Simulation summary

compound; case; functional; remark; ΔEB(Ga 1s, initial state) with respect to the pristine-film Ga average [eV]; Ga 1s BE shift (initial state only, same atom, defective minus pristine) [eV]
a-Ga-Zn-O (cation ratio Ga:Zn = 5:1); "Ga atom (bonded to 5 O; 3.84 Å from the defect) at an O vacancy holding one H (charge -1; as H on metal; the missing O was bonded to 2 Ga and 1 Zn; nearest metals Ga at 1.4 Å, Ga at 1.8 Å, Zn at 2.8 Å, Ga at 3.2 Å and Ga at 3.3 Å)"; r²SCAN; "not checked against measurements; a learned potential made the glass; metals trap two of the electrons; without the cell's charged background, about 0.2 eV higher per unit of positive charge; with the core hole its sign may differ"; 0.03; -0.10
a-Ga-Zn-O (cation ratio Ga:Zn = 2:1); "Ga atom (bonded to 4 O; 3.71 Å from the defect) at interstitial H (charge -1; as H on metal; nearest metals Ga at 1.6 Å, Zn at 2.1 Å, Zn at 2.8 Å, Ga at 2.9 Å and Zn at 3.5 Å)"; r²SCAN; "not checked against measurements; a learned potential made the glass; usually not the lowest form at this charge; includes a lasting rearrangement of the glass; without the cell's charged background, about 0.2 eV higher per unit of positive charge; with the core hole its sign may differ"; -0.47; 0.00